Simulation summary

rock-salt tin arsenide (Fm-3m, no. 225) | r²SCAN+rVV10 | rise of pressure for each kelvin at fixed volume and 300 K by r2SCAN 3.76 MPa/K